Simulation summary

| crystal | symmetry | theory | result | observed |
|---|---|---|---|---|
| CaMg4Sn2 | P42/mnm | r2SCAN | bulk modulus K 44 GPa | - |
| strontium selenate (SrSeO₄) | I4₁/a | r2SCAN | ΔEf -1.85 eV per atom | SrSeO4 (P21/c): formation enthalpy -1142.6 kJ/mol, or -1.9737 eV/atom (298 K) |
| PbNbO3 | Imma | r2SCAN, with independent particles | extinction coefficient κ of the film at a wavelength of 248 nm 1.26; n_film(248 nm) 3.23 | - |
| Sc₂GeTe₄ | C2/m | strained cells' levels (r2SCAN, without spin-orbit coupling) | deformation potential constant E1 for electrons 2.0 eV | - |
| FeAsTe | P2₁/c | AMSET without the carriers' screening of phonons (r2SCAN's bands fitted to HSE06's, with spin-orbit coupling) | AMSET-calculated electron mobility μe at 300 K 46 cm²/(V s); AMSET power factor at 300 K and optimal electron doping 56.0 μW/(cm K²); Seebeck coefficient calculated with AMSET at 300 K and an electron concentration of 10¹⁹ cm⁻³ -468 uV/K; zT_max (n-type, 300 K, assumed κ_lat) 0.83; second-best-axis μn at 300 K computed with AMSET 52 cm²/(V s); Fröhlich scattering rate for electrons in the pristine material at 300 K 22.1 per ps | - |
| Sr₃Ge₂N₂ | P2₁/m | r2SCAN | difference in reflectivity between polarization directions at a wavelength of 633 nm 7 points; mean interband contribution to Im ε between 800 and 2500 nm 1.0; average 700–1350 nm optical absorption per particle volume for a small spherical nanoparticle in water 7.2 μm² per μm³; average 400–700 nm optical absorption per particle volume for a small spherical nanoparticle in water 10.3 μm² per μm³ | - |
| Li₄Mn₃Ti₂O₁₀ | P1̄ | r2SCAN+U | V/N 10.1 Å^3/atom | - |
| MgVO₃ | Cmcm | HSE06 | theoretical band gap Eg 4.19 eV | - |